DFT results

hybrid DFT (HSE06) run on La2AsTe [No. 194] finished: lowest Γ-point phonon frequency excluding acoustic modes (imaginary reported as negative) = 52.09 cm-1
DFT (PBEsol) run on In5NiY3 [No. 189] finished: lowest Γ-point phonon frequency excluding acoustic modes (imaginary reported as negative) = 81.09 cm-1
SevenNet-0 (machine-learned potential) run on ZnNiCl6 [No. 148] finished: lowest Γ-point phonon frequency excluding acoustic modes (imaginary reported as negative) = 66.15 cm-1
PET-OMAD-S (machine-learned potential) run on NbHf4N4 [No. 87] finished: lowest Γ-point phonon frequency excluding acoustic modes (imaginary reported as negative) = 118.5 cm-1